Task: estimate the r²SCAN+rVV10 result for the etch step (*O)2Si(OH)2 + H2O(g) + NH3(g) → (*O)Si(OH)3 + *OH + NH3(g) (H2O breaking the Si-O back bond, with NH3 as the proton's relay; once the site has reacted with 1 H2O) on hydroxylated (101) face of α-cristobalite (SiO2) bearing 4.9 Q³ silanols per nm² (1.63 nm² cell) (remark: not checked against measurements).
Answer: co-adsorption energy of both molecules before reaction (negative if bound) -1.38 eV, reaction energy (from the separated reactants to the separated products) -0.14 eV, reaction energy (from the separated reactants to the separated products, at the best site found) -0.38 eV and reaction energy (from the separated reactants to the adsorbed products, before desorption) -0.91 eV